First-principles data

Crystal & Symmetry & Method & Remark & Magnetic moment per atom [μB per atom] \\
\hline
Sr₂Rh₃Zn & #166 & r²SCAN+rVV10 & - & 0.00 \\
Y₄Ge₅Si₂ & #10 & r²SCAN & - & 0.00 \\
Ta2Rh5Ga & Pbam & r²SCAN & - & 0.00 \\
TiNb₃C₄ & #65 & LDA & - & 0.00 \\
Zn2GaBi5 & Cm & r²SCAN+rVV10 & - & 0.00 \\
AgVOF₄ & #14 & r²SCAN & - & 0.00 \\
Y₁₆Hf₁₅SbO₅₆ & #166 & r²SCAN & - & 0.00 \\
Pb2CdTeO6 & P21/c & HSE06 & - & 0.00 \\
lithium metavanadate & #148 & r²SCAN & - & 0.00 \\
KCuZrSe3 & Cmcm & r²SCAN & - & 0.00 \\
La₇Ta₈SbO₈N₁₆ & #1 & HSE06 & - & 0.00 \\
CaAs₂O₆ & #162 & r²SCAN+rVV10 & - & 0.00 \\
LaCuO₃ & #167 & r²SCAN+rVV10 & - & 0.00 \\
Nb2Co3Si & P63/mmc & r²SCAN & the magnetic order is undecided & 0.00 \\
Y2AgSe & P63/mmc & r²SCAN & the magnetic order is undecided & 0.00 \\
In3Te4 & P-3m1 & r²SCAN+rVV10 & - & 0.00 \\